compound & symmetry & system & method & result \\
\hline
Hf7Rh6 & R-3m, rhombohedral & - & DFT-r2SCAN & length of lattice vector a 5.424 angstrom; c-axis lattice parameter 26.88 angstrom; density 13.58 g/cc; avg. NN distance r_NN 2.711 angstrom \\
Sr3MoO6 & C2/m, monoclinic & under 5 GPa pressure & DFT-r2SCAN & threshold energy for strong absorption (10 per micrometer) 3.245 eV; reflectance at 589 nm 16.21 %; refractive index at a wavelength of 589 nm 2.348; k at 589 nm 0.000; refractive index at a wavelength of 193 nm 1.915; k at 193 nm 0.091 \\
TiSn2NbS8 & P3m1 & - & r2SCAN+D3(BJ) & DOS within ~0.4 eV of E_F 0.265 states/eV per atom; Voigt–Reuss–Hill shear modulus 26.43 GPa; polycrystalline Young's modulus (Hill) 65.07 GPa; elastic constant C11 149.3 GPa; elastic constant C12 35.67 GPa; elastic constant C13 10.67 GPa \\
RuRh4Ni5 & P3m1, trigonal & (0001) plane strained biaxially by +2.25% & r2SCAN-L & DOS within ~0.2 eV of E_F 1.613 states/eV per atom; near-E_F spin polarization -34.59 %; largest local spin magnetic moment μ_spin 0.798 μB \\